Calculated properties

| formula | space group | theory | result |
|---|---|---|---|
| orthorhombic MoMnB₂ (molybdenum manganese boride) | Amm2, #38 | r²SCAN | degree of elongation of the equilibrium particle shape 1.02; flatness of the Wulff construction 1; dominant facet family's share of the equilibrium crystal shape (ECS) area 50 %; area-weighted mean surface energy from the Wulff construction 2.82 J/m2; formation energy of a 5-nanometer particle -0.272 eV atom⁻¹; Wulff crystal sphericity 0.93 |
| rosiaite (lead metaantimonate) | - | r²SCAN | degree of elongation of the equilibrium particle shape 1; flatness of the Wulff construction 2.3; dominant facet family's share of the equilibrium crystal shape (ECS) area 42 %; area-weighted mean surface energy from the Wulff construction 0.72 J/m2; formation energy of a 5-nanometer particle -1.458 eV atom⁻¹; Wulff crystal sphericity 0.84 |
| γ-Ti3O5 | C2/c | r²SCAN | degree of elongation of the equilibrium particle shape 1.08; dominant facet family's share of the equilibrium crystal shape (ECS) area 24 %; area-weighted mean surface energy from the Wulff construction 1.255 J/m2; formation energy of a 5-nanometer particle -3.119 eV atom⁻¹; Wulff crystal sphericity 0.94 |
| hexagonal Ti₂Mn₃Ge (titanium manganese germanide) | P6₃/mmc, #194 | r²SCAN | degree of elongation of the equilibrium particle shape 1.1; flatness of the Wulff construction 1; dominant facet family's share of the equilibrium crystal shape (ECS) area 45 %; area-weighted mean surface energy from the Wulff construction 1.79 J/m2; formation energy of a 5-nanometer particle -0.096 eV atom⁻¹; Wulff crystal sphericity 0.97 |
| orthorhombic Y₃HgTe₂ (yttrium mercury telluride) | Immm, #71 | r2SCAN+rVV10 | degree of elongation of the equilibrium particle shape 1.02; flatness of the Wulff construction 1.03; dominant facet family's share of the equilibrium crystal shape (ECS) area 49 %; area-weighted mean surface energy from the Wulff construction 0.803 J/m2; formation energy of a 5-nanometer particle -1.055 eV atom⁻¹; Wulff crystal sphericity 0.85 |
| YAG (Y3Al5O12) | Ia-3d | r²SCAN | degree of elongation of the equilibrium particle shape 1; flatness of the Wulff construction 1; dominant facet family's share of the equilibrium crystal shape (ECS) area 96 %; area-weighted mean surface energy from the Wulff construction 1.723 J/m2; formation energy of a 5-nanometer particle -3.430 eV atom⁻¹; Wulff crystal sphericity 0.95 |
| tetragonal magnesium tantalate (MgTa₂O₆) | P4₂/mnm, #136 | r²SCAN | degree of elongation of the equilibrium particle shape 1.352; flatness of the Wulff construction 1; dominant facet family's share of the equilibrium crystal shape (ECS) area 43 %; area-weighted mean surface energy from the Wulff construction 1.26 J/m2; formation energy of a 5-nanometer particle -3.018 eV atom⁻¹; Wulff crystal sphericity 0.92 |
| BiRuO4 | P21/c | r²SCAN | degree of elongation of the equilibrium particle shape 1.16; flatness of the Wulff construction 1.21; dominant facet family's share of the equilibrium crystal shape (ECS) area 33 %; area-weighted mean surface energy from the Wulff construction 0.69 J/m2; formation energy of a 5-nanometer particle -1.118 eV atom⁻¹; Wulff crystal sphericity 0.879 |
| BaEuO2 | R-3m | r²SCAN | degree of elongation of the equilibrium particle shape 1.01; flatness of the Wulff construction 1; dominant facet family's share of the equilibrium crystal shape (ECS) area 99 %; area-weighted mean surface energy from the Wulff construction 0.471 J/m2; formation energy of a 5-nanometer particle -2.794 eV atom⁻¹; Wulff crystal sphericity 0.81 |
| monoclinic K-In-Bi compound K₂InBi₂ | C2/m, #12 | r2SCAN+rVV10 | degree of elongation of the equilibrium particle shape 1.11; flatness of the Wulff construction 1.785; dominant facet family's share of the equilibrium crystal shape (ECS) area 43 %; area-weighted mean surface energy from the Wulff construction 0.30 J/m2; formation energy of a 5-nanometer particle -0.328 eV atom⁻¹; Wulff crystal sphericity 0.86 |
| 1T'-TaTe2 | C2/m | r2SCAN+rVV10 | degree of elongation of the equilibrium particle shape 1.03; flatness of the Wulff construction 2.38; dominant facet family's share of the equilibrium crystal shape (ECS) area 47 %; area-weighted mean surface energy from the Wulff construction 0.38 J/m2; formation energy of a 5-nanometer particle -0.330 eV atom⁻¹; Wulff crystal sphericity 0.79 |
| tetragonal Ga₂BiSb (gallium bismuth antimonide) | I-42d, #122 | r2SCAN+rVV10 | degree of elongation of the equilibrium particle shape 1.01; flatness of the Wulff construction 1; area-weighted mean surface energy from the Wulff construction 0.62 J/m2; formation energy of a 5-nanometer particle 0.047 eV atom⁻¹; Wulff crystal sphericity 0.96; proportion of the equilibrium crystal habit covered by {001} faces 0.0 % |